DFT results

Formula; Space group; Case; Method; Remark; Highest spin magnetic moment among all atomic sites [μB]
chromium sulfide bromide; Pmmn; ultrathin sheet, number of layers: 1; HSE03; -; 3.093
(1 0 0)-oriented Sr2FeO3Cl surface; P4/nmm; d_slab = 3.9 Å; PBEsol; "not the ground state; doubtful: differences from other cells or methods may come from unequal k-meshes, smearings or other settings"; 3.430